Computed values

Calculations on the reaction Hf(NMe2)4 → HfC8H24N4(H)* (in which the surface's O-H bond parts, with what it took from the surface in brackets; Hf(NMe2)4 = tetrakis(dimethylamido)hafnium) at a full inhibitor layer of dichlorodimethylsilane (bound by SiMe2Cl2 + H* → SiC2H6Cl* + HCl; 3.3 per nm²) on amorphous HfO2 with 6.7 OH/nm² (10 Pa gas pressure, 1.19 nm² cell) with transition-state theory on rev-vdW-DF2//r2SCAN+rVV10 (remark: not checked against measurements; one patch of a glass that a learned potential made; with estimated vibrations) yield a log10 of the first-order rate constant for reaction of the adsorbed species, in s⁻¹, at 250 °C of 2.3.

With optB88-vdW//r2SCAN+rVV10, we obtain for the reaction MoO2Br2 → MoO2Br2* (between the inhibitors) at a full inhibitor layer of butanethiol (bound by BuSH → C4H9S* + ½ H2; 6.1 per nm²), less one molecule per cell, on bare tungsten(110) (1.48 nm² supercell) (remark: not checked against measurements; the adsorbed precursor is ionized, so this holds only at about one per cell; the inhibitors move aside, over an unknown barrier; the reference layer relaxed to a lower form; the top may be a constrained point on the way into the layer) an activation barrier from the adsorbed state of 0.68 eV.

Calculations on the reaction Ru(EtCp)(NC4H4) → C11H12NRu* + H* (by C-H scission, on the surface's metal atoms; Ru(EtCp)(NC4H4) = (ethylcyclopentadienyl)(pyrrolyl)ruthenium) at a full inhibitor layer of butanethiol (bound by BuSH → C4H9S* + ½ H2; 5.6 per nm²) on pristine TiN(100) (10 Pa gas pressure, 1.78 nm² cell) with transition-state theory on optB88-vdW//r2SCAN+rVV10 (remark: not checked against measurements; a structure isn't fully relaxed; from a constrained structure, not a true saddle; its electronic state is in doubt; the inhibitors move aside, over an unknown barrier; the reference layer relaxed to a lower form; with estimated vibrations) yield an Arrhenius activation energy at 250 °C, relative to the adsorbed state of 6.20 eV and a log10 of the first-order rate constant for reaction of the adsorbed species, in s⁻¹, at 250 °C of -46.6.

With transition-state theory on r2SCAN+rVV10, we obtain for H2 adsorbed on methylated amorphous SiO2 (a model of SiOCH), with 2.8 Si-CH3 and 1.4 OH per nm², carrying the product of Mo(CO)6 → Mo(CO)5* + CO (1.45 nm² supercell) (remark: not checked against measurements; one patch of a glass that a learned potential made; the slab may have a lower form) a log10 of the attempt frequency for molecular desorption in s⁻¹ at 250 °C of 12.5, a log10 of the molecular desorption rate constant in s⁻¹ at 150 °C of 12.6, a log10 of the molecular desorption rate constant in s⁻¹ at 250 °C of 12.6, a log10 of the molecular desorption rate constant in s⁻¹ at 350 °C of 12.6 and a log10 of the molecular desorption rate constant in s⁻¹ at 450 °C of 12.5.

Calculations on the reaction [C5H14NSi]* + Si(OH)(OtBu)3 → OH* + [C5H14NSi]Si(OtBu)3* (Si(OH)(OtBu)3 = tris(tert-butoxy)(hydroxy)silane) at a full inhibitor layer of (dimethylamino)trimethylsilane (bound by SiMe3(NMe2) → SiC5H14N* + ½ H2; 2.0 per nm²) on bare molybdenum(110) (10 Pa gas pressure, 1.54 nm² cell) with transition-state theory on rev-vdW-DF2//r2SCAN+rVV10 (remark: not checked against measurements; from a constrained structure, not a true saddle; the final products' energy is unknown; with estimated vibrations) yield a log10 of the net rate per site in s⁻¹ at 150 °C, ignoring competing reactions of -41.5, a log10 of the net rate per site in s⁻¹ at 250 °C, ignoring competing reactions of -34.2 and a log10 of the net rate per site in s⁻¹ at 350 °C, ignoring competing reactions of -29.3.

With transition-state theory on optB88-vdW//r2SCAN+rVV10, we obtain for HfCl4 adsorbed on a full inhibitor layer of 1-hexene (bound by BuCHCH2 → C6H11* + ½ H2; 4.4 per nm²) on bare ruthenium(0001) (1.57 nm² supercell) (remark: not checked against measurements; with estimated vibrations) an Arrhenius E_des for intact molecular desorption at 250 °C of 0.56 eV, a log10 of the molecular desorption rate constant in s⁻¹ at 150 °C of 9.7, a log10 of the molecular desorption rate constant in s⁻¹ at 250 °C of 11.0 and a log10 of the molecular desorption rate constant in s⁻¹ at 350 °C of 11.9.

Calculations on the reaction Ru(acac)2(CO)2 → Ru(acac)2(CO)* + CO (Ru(acac)2(CO)2 = bis(acetylacetonato)dicarbonylruthenium) on amorphous Al2O3 with 7.2 OH/nm² (2.22 nm² supercell) with HSE06-D3(BJ)//r2SCAN+rVV10 (remark: r2SCAN+rVV10 missed its lab check on barriers; a higher saddle may lie on the way; an unconfirmed saddle; one patch of a glass that a learned potential made; the slab has a lower form) yield an activation barrier from the adsorbed state of 1.93 eV and an apparent barrier (transition state vs. separated reactants) of 0.35 eV.

With r2SCAN+rVV10, we obtain for the reaction HfCpCl3 → Hf(C5H5)Cl2* + Cl* (HfCpCl3 = trichloro(cyclopentadienyl)hafnium) at a full inhibitor layer of acetic acid (bound by AcOH → C2H3O2* + ½ H2; 6.7 per nm²) on bare Cu(111) (1.48 nm² cell) (remark: not checked against measurements; an unconfirmed saddle; the inhibitors move aside, over an unknown barrier) an apparent barrier (transition state vs. separated reactants) of 0.47 eV, an activation barrier from the adsorbed state of 0.91 eV and a shift of the transition-state energy by the inhibitor, inhibited less uninhibited surface, each at its best site of 1.56 eV.